orthorhombic TbNiSi (terbium nickel silicide) (Pnma) by PBE (remark: 4f moments left out) -> net spin moment 0.00 μ_B/atom